Simulation summary

Sb2Se3 in Pnma, sheet, 1 layer; PBE+D3(BJ); cleaving energy 0.6 J m-2
NbSnS4 in P2/m, sheet, 1 layer; PBE+D3(BJ); cleaving energy 0.4 J m-2